Simulation summary

1. Ti4CrAlN2 (P-6m2), +0.5% uniaxial strain along [0001]: PBEsol mean transverse strain -0.082 %